Calculated properties

PBE+D3(BJ) predicts that AuInAsBr (P3m1) has a heat of formation of -0.08 eV/atom.
DFT-PBE gives hexagonal gadolinium oxide a single-crystal elastic constant C44 of 68.52 GPa and a largest atomic spin magnetic moment of 6.772 Bohr magnetons.
rev-vdW-DF2 gives monoclinic Sn2Ge2SSe2Te (Pm) a shortest Se–neighbor distance in the first coordination shell of 2.568 Å and a longest Se bond length in the first coordination shell of 2.814 Å.
DFT-PBE predicts that tetragonal BaSrHf2O6 (barium strontium hafnium oxide) (P4/mmm) (+2.4% strain along the [110] axis, no transverse cell relaxation) has a computed smallest valence-to-conduction band gap at the same k-point of 3.759 eV.
DFT-PBE gives orthorhombic TiSi2O6 (C222) (under uniaxial strain of -0.8% in the [010] direction) a computed VBM–CBM gap of 4.11 eV.
AM05 gives monoclinic Zn3CdSn2O8 (zinc cadmium tin oxide) (Pm) (-3.6% strain along the [001] axis, no transverse cell relaxation) a hole conductivity effective mass (directional harmonic mean) of 1.484 m₀.
GFN1-xTB (tight binding) gives tetragonal InGa2As3 (indium gallium arsenide) (I-4m2) ((001) plane strained biaxially by -0.8%) an average volume per atom of 24.4 Å³ per atom.
DFT-PBE predicts that orthorhombic Li2AgBi intermetallic (Cmcm) has a calculated density of 6.295 g/cm3, an average nearest-neighbour interatomic distance of 2.846 Å, a lattice parameter along the a axis of 8.241 Å, a b-axis lattice constant of 7.600 Å, a c lattice constant of 5.571 Å and a mean distance between the bismuth site and the 10 closest atoms of 3.013 Å.
r2SCAN+rVV10 predicts that rhombohedral Hf2Zr2Ti3N7 (hafnium zirconium titanium nitride) (R3m) ((0001) plane strained biaxially by -0.75%) has a density of electronic states g(E) within roughly 0.4 eV on either side of the Fermi level of 0.332 states/eV per atom.
GFN1-xTB (tight binding) gives tetragonal ZrSi5N8 (I-4) (+1.5% (001) biaxial strain, out-of-plane dimension fixed) an elastic strain energy of 6.505 meV per atom and a ⟨σ_∥⟩ (tension positive) of 6.110 GPa.
MACE-MPA-0 (machine-learned potential) predicts that monoclinic ReTcB4 (rhenium technetium boride) (C2/m) has a Hill-averaged shear modulus G_H of 213.2 GPa and a VRH Young's modulus of 515.9 GPa.
DFT-PBEsol predicts that SnSb (Pmna) (-3% biaxial strain in the (001) plane) (remark: doubtful: the k-mesh, or the interpolation on it, may be too coarse) has a density of electronic states g(E) within roughly 0.2 eV on either side of the Fermi level of 0.506 states/eV per atom.
MACE-MPA-0 (machine-learned potential) predicts that monoclinic Al4P3As (Cm) has a Debye temperature from elastic constants of 477.9 K.
DFT-r2SCAN gives cubic magnesium antimonide (Pn-3m) a computed VBM–CBM gap of 0.76 eV. In the lab, Mg3Sb2 (α, P-3m1) shows a band gap of 0.82 eV (298 K).
DFT-r2SCAN predicts that tetragonal TiNbCo6 intermetallic (P4/mmm) ((001) plane strained biaxially by -1.5%) has a density of electronic states g(E) within roughly 0.2 eV on either side of the Fermi level of 0.786 states/eV per atom, an elastic strain energy of 6.533 meV per atom and a ⟨σ_∥⟩ (tension positive) of -5.964 GPa.
DFT-PBEsol gives hexagonal molybdenum mononitride (P6_3/mmc) (+1.6% (0001) biaxial strain, out-of-plane dimension fixed) a density of electronic states g(E) within roughly 0.2 eV on either side of the Fermi level of 0.399 states/eV per atom, an elastic strain energy of 12.96 meV per atom and a ⟨σ_∥⟩ (tension positive) of 12.74 GPa.